We ran HSE06 (relaxed in HSE06) on interstitial O in non-crystalline In-Zn oxide of metal ratio In:Zn = 2:1 (at a site where it rests at charge 0 as a peroxide ion, with O bonded to In at 2.21 Å, In at 2.27 Å, In at 2.27 Å, and O bonded to In at 2.09 Å, In at 2.36 Å, In at 2.64 Å, Fermi level at the conduction band minimum, against ½O2) (remark: a learned potential made the glass; not checked against measurements, and a related check on crystals missed; one site in one model; includes a lasting rearrangement of the glass) and found that its formation energy in charge state -1 is 0.53 eV and its formation energy in charge state -2 is -0.63 eV. When Al(CH3)2 adsorbate on gamma-TiAl(110) (Al termination) precovered with I at 7.3 nm⁻² (A = 1.37 nm²) is calculated with optB88-vdW//rev-vdW-DF2 (remark: the same calculation in rev-vdW-DF2 missed its lab check on clean surfaces; the surface itself rearranges; the layer rearranges into a lower form than its reference; an adsorbed state may be short-lived; the layer has a lower arrangement that the search missed; the search may have missed a lower arrangement of the layer; may include a further rebuilding of the surface), the energy of formation from Al(s), CH4(g) and H2(g) is 0.65 eV. We ran r2SCAN+rVV10//rev-vdW-DF2 on CH3C(CH3)CH3 adsorbed on RuAl(110) exposing both Al and Ru atoms (remark: the same calculation in rev-vdW-DF2 missed its lab check; some starts fell apart, so it may be short-lived; the slab's lower magnetic state isn't used) and found that its reaction energy of formation from gaseous CH4 and gaseous H2 is 2.30 eV. When atomic N on CH2CHCH2-precovered Ru(0001) (2.9 CH2CHCH2/nm²) (A = 1.02 nm²) is calculated with RPBE//rev-vdW-DF2 (remark: the same calculation in rev-vdW-DF2 missed its lab check on clean surfaces), the reaction energy of formation from gaseous NH3 and gaseous H2 is 0.22 eV and the change in adsorbate binding energy from the clean surface (positive = weakened, negative = strengthened) is 0.17 eV. When an O vacancy close to the o-Hf0.5Zr0.5O2(100)/a-Al2O3 heterointerface (2.9 Å into the amorphous Al2O3 from interface 2, at a site bonded to 3 Al, Fermi level at the VBM of orthorhombic Hf0.5Zr0.5O2, against O2 molecules) is calculated with HISS (remark: one site in one model; not checked against measurements), the defect formation energy in charge state +1 is 1.56 eV and the defect formation energy in charge state 0 is 6.12 eV. When a single H trapped at an O vacancy in amorphous In–Y–O with an In:Y cation ratio of 5:1 (mean across sites, E_F at CBM, reservoirs ½O2 and ½H2) is calculated with HISS (remark: a learned potential made the glass; not checked against measurements; some of its traps are shallow in r2SCAN, and may ionise in a larger cell), the formation energy in charge state -1 is 4.84 eV. We ran HSE06 hybrid DFT on an O vacancy in amorphous In-Si-Zn oxide (In:Si:Zn = 3:1:2) (mean over sites, Fermi level at the conduction band minimum, against ½O2) (remark: a learned potential made the glass; not checked against measurements; some of its traps are shallow in r2SCAN, and may ionise in a larger cell) and found that its formation energy in charge state 0 is 3.43 eV. We ran HSE06 hybrid DFT on hydrogen interstitial (H_i) in a-In-Ga-Zn-O with In:Ga:Zn = 2:1:2 (mean over 4 sites with 2 In around the hydroxyl's O, Fermi level at the conduction band minimum, against ½H2) (remark: a learned potential made the glass; not checked against measurements) and found that its formation energy in charge state +1 is -1.22 eV.